Within DFT-LDA, a fluorine atom occupying an oxygen lattice site in BaSr$_3$Sb$_2$O (I4mm) (1 in 5) (remark: doubtful: it includes the strain energy of another functional's geometry) is found to have a substitutional energy of 0.57 eV.